wurtzite ZnO (space group P63mc), Ag on Zn's site next to a vacancy of Zn, charge +1, spin 1, about C1 symmetry, nucleus: O with 3 Zn at 1.92 to 1.93 Å, 3.45 Å from the atom with the most spin by HSE (remark: the ground state is unsure) -> smallest-magnitude principal value of the ¹⁷O hyperfine tensor -1.58 MHz, principal component of A(¹⁷O) with the second-largest magnitude -2.71 MHz, ¹⁷O HFC principal value Aii (greatest in magnitude) -13.9 MHz, core correction A1c to the ¹⁷O Fermi-contact hyperfine coupling 4.38 MHz
monoclinic ZrO2 (space group P21/c, No. 14), substitutional Ru impurity at the Zr site, charge +1, spin 3/2, about C1 symmetry, nucleus: Zr with 7 O at 2.05 to 2.33 Å, 3.37 Å from the atom with the most spin by HSE (remark: not checked against measurements) -> e²qQ/h (⁹¹Zr) -29.8 MHz, EFG asymmetry parameter η 0.33
single Cr atom adsorbed on clean GaN(10-10) by transition-state theory on rev-vdW-DF2 with r²SCAN+rVV10's prefactor (remark: the same calculation in r2SCAN+rVV10 missed its lab check on barriers; the adatom is metastable, as it's lower once it enters or rearranges the surface; assumes that the spin changes freely along the path) -> Γ_hop per path in the second easiest direction at 25 °C 6.2e-11 s⁻¹, Γ_hop per path in the second easiest direction at 100 °C 2.8e-06 s⁻¹, Γ_hop per path in the second easiest direction at 250 °C 0.56 s⁻¹, Γ_hop per path in the second easiest direction at 400 °C 490 s⁻¹
non-crystalline In-Ga oxide of metal composition In:Ga = 1:1, O atom (bonded to 3 Ga; 3.28 Å from the defect) at interstitial H (charge -1; as a hydroxyl; nearest metals Ga at 2.3 Å, Ga at 2.5 Å, In at 2.6 Å, Ga at 2.6 Å and In at 2.9 Å) by HSE06 on r²SCAN geometries (remark: such values missed their lab check; a learned potential made the glass; metals trap two of the electrons, and in HSE06 such forms are almost never as stable as charge +1; includes a lasting rearrangement of the glass) -> C_Q (e²qQ/h) of ¹⁷O 5.46 MHz
AlBr2I(ads) → AlBr2(ads) + I(ads) on Al-terminated D023-ZrAl3(110) by RPBE//rev-vdW-DF2 (remark: the saddle is mainly another motion than the bond's breaking) -> energy barrier for the surface reaction from the adsorbed initial state 0.03 eV, transition-state energy referenced to the vapour-phase reactant -1.48 eV
wurtzite AlN, pair made of a substitutional Sc impurity at the Al site and a substitutional Zr impurity at the Al site, charge -1, spin 1, about Cs symmetry, nucleus: Zr with 5 N at 2.09 to 2.71 Å, part of the defect and with the most spin by PBEsol on HSE06 geometries -> local spin population from Voronoi analysis 0.769 electrons
zinc-blende InP, P-on-In antisite defect, charge +1, spin 1/2, about C3v symmetry, nucleus: In with 4 P at 2.55 to 2.57 Å, 2.57 Å from the atom with the most spin, mean of 3 alike by PBEsol on HSE06 geometries (remark: its structure isn't quite that of the measured centre; rough, as it's sensitive to the k-mesh; the isotropic part lacks core polarization) -> ¹¹⁵In isotropic hyperfine constant 17.7 MHz, b(¹¹⁵In) (A∥ = a + 2b) 4.61 MHz
the bcc W(110) / about 5 Å of melt-quenched TiN / bcc W(110) junction, the lowest in energy of 3 small samples, listed from the bottom up, close-packed rows parallel by RPBE (remark: the same calculation in r2SCAN missed its lab check; a learned potential made the glass; the film has reacted with the leads) -> W_sep (rigid) at the weakest rigid cut 4.37 J m-2, work of separation with relaxation, at the weakest rigid cut 3.26 J m-2, unrelaxed work of separation of the lower W/TiN interface 5.60 J m-2, rigid W_sep at the TiN/upper W interface 5.04 J m-2
Hf2Si2O5N2 (amorphous), reaction Hf-O + HCl → Hf-Cl + H-O of one molecule with one Hf-O bond, for one 1.96 Å bond taken because it yields a low product, in the glass alone before the molecule comes, the attacked Hf being bonded to 6 O and the leaving O to 2 Hf at an angle of 147° to that bond by r²SCAN+rVV10 (remark: a learned potential made the glass) -> attacked-Hf Bader charge 2.64 e, net atomic charge of the leaving O from Bader analysis -1.21 e
reaction Rh(MeCp)(chd)(g) + 3 N2H4(g) → Rh(s) + C6H6(g) + 6 HCN(g) + 15/2 H2(g), chd: 1,3-cyclohexadiene by CCSD(T) with measured sublimation enthalpies -> change in enthalpy on reaction, ΔH, at 298 K 3.94 eV
otherwise hydrogen-terminated Ge(001) 2x1 surface, reaction SnH2* → Sn* + H2(g) (elimination from an adsorbed fragment; the group's H leaves with one of its own H atoms) bridging neighbouring atoms of two dimers in one row (Ge and Ge), in-plane supercell area 2.56 nm² by r²SCAN+rVV10 -> d(H–H) at the TS (bond formed) 1.38 angstrom, transition-state interatomic distance of the Sn–H bond broken in the reaction, smaller of two values 1.78 angstrom, TS bond length of the longer of the two Sn–H bonds that are cleaved 1.91 angstrom, lower limit of the transition-state imaginary frequency 1251 cm⁻¹
reaction CH4* → CH3* + H* on Al/Co-terminated CoAl(110) precovered with 7.7 CH3 per nm², slab cell with a surface area of 0.91 nm² by harmonic transition-state theory on rev-vdW-DF2 (remark: this method missed its lab check on clean surfaces' barriers; the barrier may be too high, as the path starts above the reactants' lowest state; the program warned about an electronic state) -> log10 of the rate constant of the forward reaction in s⁻¹ at 200 °C -3.9, log10 of the rate constant of the forward reaction in s⁻¹ at 300 °C -1.6, log10 of the rate constant of the forward reaction in s⁻¹ at 400 °C 0.1, log10 of the probability of reaction per impinging gas molecule at 300 °C, provided the layer does not block it -12.9
MoO2I(ads) → MoOI(ads) + O(ads) on tetragonal MoSi2(110) (Mo/Si termination) by optB88-vdW//rev-vdW-DF2 (remark: the same calculation in rev-vdW-DF2 missed its lab check) -> energy barrier for the surface reaction from the adsorbed initial state 0.45 eV
NbP (space group I41md), free-standing 1.09 nm thick (112) film, 10 atomic layers, unlike faces with the top one Nb-terminated, with 3.4 Cl atoms/nm² adsorbed in an ordered layer on the top face by PBEsol on rescaled r²SCAN geometries (remark: functionals differ widely on its moments) -> Fermi-level DOS normalized per conductor atom 0.487 states/(eV atom)
bare Mo(110), band of the up-and-down vibration of H bonded to three Mo (mixed with the in-plane vibration of H bonded to three Mo; one mode per cell) at the reacting site after the step SiHMe3 → SiMe3* + H*, 1.1 nm² cell by GGA-PBEsol (remark: such values missed their lab check in r2SCAN+rVV10; the product may have lower forms) -> harmonic vibrational wavenumber ν̃ 1237 cm⁻¹
the reaction Ir(C2H4)2(acac)* → Ir(CH3C(O)CC(CH3)O)(C2H4)2* + H* on Ir(211) precovered with 2.2 Si per nm², 1.82 nm² cell, acac: acetylacetonate by r²SCAN+rVV10//rev-vdW-DF2 (remark: the same calculation in rev-vdW-DF2 missed its lab check on clean surfaces' barriers; the clean surface's value is doubtful; it binds differently on the clean surface) -> transition-state destabilisation relative to the clean surface, both energies referenced to the gas (positive = less stable) -0.80 eV
bare NiSi(010), in the setting Pnma, whose b is the shortest axis, surface Ni atom (bonded to H and 5 Si, and to Si of the adsorbate; 0.1 Å above the adsorbate-free surface's top heavy atom) beside intact adsorbed SiH2(NHtBu)2, coverage 0.44 per nm² by r²SCAN ΔSCF on r²SCAN+rVV10 geometries (remark: its lab check passed, but had no case like this; the thin slab distorts; the surface is metastable, as it has a lower form) -> Ni 2p3/2 core-level shift with respect to the substrate line -0.28 eV, initial-state Ni 2p3/2 chemical shift referenced to the substrate signal -0.11 eV, final-state term of ΔEB(Ni 2p3/2) relative to the substrate peak -0.17 eV
diamond cubic Si, Bi–vacancy pair (E center), charge +1, spin 1, about Cs symmetry, nucleus: Si with 3 Si at 2.34 to 2.36 Å and 1 Bi at 2.74 Å, 4.5 Å from the atom with the most spin, mean of 2 alike by PBEsol on HSE06 geometries (remark: the ground state is unsure; not a gapped ground state in this method) -> local spin population from Voronoi analysis 0.089 electrons
clean anatase TiO2(101) surface, reaction SiH3* → SiH2* + H* (further dissociation; following SiH3(NiPr2) → SiH3* + NiPr2*; the grafted Si is bonded to one O of the surface), in-plane supercell area 1.16 nm² by r²SCAN+rVV10 -> E_ZPE(TS) − E_ZPE(initial state) -0.04 eV, change in zero-point energy on reaction -0.03 eV
a shorted capacitor of polar (Pca21) Hf0.5Zr0.5O2 (001) between Ti-ended TiN(111) electrodes, 8 cation planes thick, ordered alloy, rock-salt TiN strained to fit the film, abrupt single-domain model, polarization counted from cubic fluorite, with 1/2 O removed and 1/2 N added for each outermost cation at its top interface, polarized away from the top interface, planes counted from the interface that the polarization points away from by r²SCAN+rVV10 (remark: not checked against measurements; the film became distorted at an interface) -> DOS at the Fermi level in cation layer 7 0.059 per eV per cation, DOS at the Fermi level in cation layer 8 0.33 per eV per cation
single Cu adatom on the Al(111) surface alloy with 25 at.% Ag in the outermost layer by r²SCAN+rVV10 (remark: the added element's arrangement is assumed) -> nearest-neighbour distance to Al at the preferred adsorption site 2.38 angstrom, elevation above the unadsorbed surface's outermost atom at the energetically lowest site 1.65 angstrom, unsigned Hirshfeld spin moment of the adatom in its ground-state adsorption site 0.00 μ_B
otherwise bare GaSb(110), reaction Cl* → Cl(g) (desorption of a radical) at a surface Ga atom, with a bare neighbouring Sb atom, 1.58 nm² surface cell by r²SCAN+rVV10 -> pre-cleavage Ga-Cl bond length 2.22 angstrom
Cl in place of Si at the coincident-lattice interface between the Si-terminated (111) face of NiSi2 and the N-terminated (111) face of TiN, solute on an Si site, 1.3 Å from the interface, 0.88 nm²/solute, 7:12 matched surface cells, rotated 10.9°, TiN strained by -2.8%/-2.8% by r²SCAN (remark: not checked against measurements; an idealized interface, with no sites tried inside the TiN; the solute relaxes over 1 Å off that site) -> solute binding energy relative to a substitutional site in bulk NiSi2, negative if bound -1.46 eV
silicon-rich amorphous SiN:H network in which H makes up 13% of the atoms (Si52N56H16 cell), reaction Si-H + NH3 → Si-NH2 + H2 of one molecule with one Si-H bond, at one 1.49 Å bond picked as typical, with the attacked Si bonded to 1 H, 2 N and 1 Si, and the leaving H to 1 Si, in the product by r²SCAN+rVV10 (remark: the glass is a bond-switching model) -> attacked-Si Bader charge 2.44 e, partial charge (Bader) on the molecule's N -1.60 e
Si-substituted BP (F-43m, P-site dopant fraction 3.12%, dopant concentration 1.3×10²¹ cm⁻³), neutral dopants on a regular lattice, r2SCAN cell of the dopant-free crystal, SOC off by HSE06 on r²SCAN geometries (remark: not checked against measurements) -> v_doped/v_undoped (band velocity at the Fermi surface, supercell folding corrected) 0.98, unfolded spectral weight at the Fermi level 90 %, Si character of the band at the Fermi surface 4.5 %, fraction of the band on the replaced host atom prior to doping, at the Fermi surface 1.8 %
alpha-quartz SiO2 (space group P3221, No. 154), pair made of a substitutional Ga impurity at the Si site and the Cu interstitial, charge +1, spin 1/2, about C1 symmetry, nucleus: Cu with 4 O at 1.85 to 2.37 Å, part of the defect and with the most spin by HSE (remark: transition-metal guests' couplings missed their lab check; the orbital term is left out, and may be large) -> ⁶³Cu anisotropic hyperfine constant b (A∥ = a + 2b) -269 MHz
amorphous In-Zn oxide (In:Zn = 1:5), Zn atom (bonded to 4 O; 3.73 Å from the defect) at an O vacancy holding two H (charge +2; as one H on metal and a hydroxyl; the missing O was bonded to 4 Zn; nearest metals Zn at 1.9 Å, Zn at 2.0 Å, Zn at 2.2 Å, Zn at 2.4 Å and Zn at 2.7 Å) by HSE06 on r²SCAN geometries (remark: such values missed their lab check; a learned potential made the glass) -> C_Q(⁶⁷Zn) 29.6 MHz
gaseous Ti(NHtBu)(OMe)3, name: (tert-butylamido)trimethoxotitanium by B2GP-PLYP-D3(BJ)//ωB97X-D3(BJ) (remark: not checked against measurements) -> vertical ionization energy 8.16 eV, IP_ad 7.27 eV, adiabatic electron affinity Eea 0.20 eV, anion vertical electron detachment energy (VEDE) 0.92 eV
zinc-blende-type AlN alloyed with Ga and Lu at cation fractions of 4.17% and 4.17%, respectively, zero stress, one Al44Ga2Lu2N48 special quasirandom structure (SQS) by HSE06 on r²SCAN+rVV10 geometries (remark: this method missed its lab check) -> calculated band gap (counting any defect levels) 4.46 eV
amorphous 1:2:1 indium-gallium-zinc oxide, O atom (bonded to 2 Ga and 1 Zn; 2.68 Å from the defect) at an O vacancy (charge 0; the missing O was bonded to 1 In and 2 Ga; nearest metals Ga at 1.6 Å, Ga at 1.6 Å, In at 2.9 Å, Ga at 3.1 Å and Zn at 3.1 Å) by LAK on r²SCAN geometries (remark: such values missed their lab check; a learned potential made the glass) -> C_Q (e²qQ/h) of ¹⁷O 3.60 MHz
a shorted capacitor of polar (Pca21) Hf0.5Zr0.5O2 (001) between W(110) electrodes, 8 cation planes thick, ordered alloy, bcc W strained to fit the film, abrupt single-domain model, polarization counted from cubic fluorite, with Pt in place of the metal of the electrode's first plane at its top interface, polarized away from the top interface by PBEsol on r²SCAN+rVV10 geometries (remark: not checked against measurements; an electrode reconstructed) -> shift in the top-interface electron SBH from the unmodified interface's 0.67 eV
hydroxylated α-Al2O3(1-102) with terminal and bridging OH densities of 4.1 and 4.1 nm⁻², band of the bend of OH bonded to three Al (the higher in wavenumber of 2 such; 3 modes per cell) at the reacting site before the step O-H* + SiMe3(NMe2) → O-SiMe3* + HNMe2, 1.2 nm² per periodic cell by GGA-PBEsol (remark: not checked against measurements; rough, from few k-points) -> IR intensity per cell summed over both in-plane directions 1400 km/mol